Crystal, Symmetry, Functional, Atomic volume [Å³/atom]
InGa2As2Sb, Imm2, MACE-MPA-0 (machine-learned potential), 27.6
Mn2Bi3, R-3c, DFT (PBEsol), 23.8